First-principles data

* rhombohedral tantalum(IV) selenide (TaSe2) (R-3m, rhombohedral): HSE06+D3(BJ) calculated bandgap energy 0.00 eV; vs lab value: TaSe2 (phase not stated): band gap 0 eV (a metal, no gap)
* tetragonal YSc4Ir5 (P4/mmm, tetragonal), Mg substitutional on Sc (Mg_Sc) (8-fold site), 1 of 16 replaced: PET-OMAD-S (machine-learned potential) ΔE_sub 1.26 eV
* tetragonal CrNi5Zn4(110) (P4/mmm, tetragonal), t_film = 3.6 Å: HSEsol calculated bandgap energy 0.00 eV
* cubic RhNiZn2(110) (Fm-3m, cubic), t_film = 6.2 Å: BLYP E_vac − E_F 3.96 eV